With r2SCAN, we obtain for TaK$_{3}$Se$_{6}$ (P$\bar{4}$2m) a net spin moment of 0.00 Bohr magnetons per atom.
Calculations on Hg$_{2}$Ba$_{2}$Te$_{3}$F$_{2}$ (I$\bar{4}$m2) with r2SCAN yield a net spin moment of 0.00 Bohr magnetons per atom.
Calculations on Nb$_{2}$SnNa$_{3}$N$_{5}$ (R3m) with r2SCAN yield a net spin moment of 0.00 Bohr magnetons per atom.
With r2SCAN+rVV10, we obtain for BaPb2O3 (Cm) a net spin moment of 0.00 Bohr magnetons per atom.
Calculations on HgSrSi (C2/m) with r2SCAN yield a net spin moment of 0.00 Bohr magnetons per atom.
Calculations on NbMn$_{5}$O$_{12}$ (C2/m) with r2SCAN (remark: the magnetic order is undecided) yield a net spin moment of 0.00 Bohr magnetons per atom.
With r2SCAN, we obtain for Ni$_{5}$Si$_{2}$Te$_{8}$ (R$\bar{3}$m) a net spin moment of 0.00 Bohr magnetons per atom.
With PBE+U, we obtain for NbFeCa$_{2}$O$_{6}$ (R3) a net spin moment of 0.00 Bohr magnetons per atom.